Computed values

* clean anatase TiO<sub>2</sub>(101), etch step SF6(g) → F (on 1 Ti) + SF5 (on 1 O) (SF6 breaking its S-F bond), in-plane supercell area: 1.16 nm2: transition-state theory on HSE06-D3(BJ)//r2SCAN+rVV10 (remark: not checked against measurements) log10(rate/s⁻¹) per free site, from the gas at 1 Torr and 25 °C -38.0, log10(rate/s⁻¹) per free site, from the gas at 1 Torr and 250 °C -20.5, log10(rate/s⁻¹) per free site, from the gas at 1 Torr and 600 °C -10.9, log10 of the unimolecular rate constant in s⁻¹ at 25 °C, adsorbed state to transition state -32.5, log10 of the unimolecular rate constant in s⁻¹ at 250 °C, adsorbed state to transition state -13.1, log10 of the unimolecular rate constant in s⁻¹ at 600 °C, adsorbed state to transition state -2.7
* the gas-phase reaction RhI3 + NH3 → RhI2(NH2) + HI: ωB97M(2)//PBE0-D3(BJ) (remark: not checked against measurements; a ground state's spin is unsure) reaction enthalpy change, ΔH<sub>rxn</sub> (298 K) 93.4 kJ/mol